Task: estimate the HSE06 result for NaCaTiTaO6 [Pc].
Answer: theoretical least direct gap 4.12 eV and theoretical band gap with spin-orbit coupling 4.04 eV

Task: estimate the HSE06 result for STeZn2 [I-42d, tetragonal].
Answer: theoretical least direct gap 2.57 eV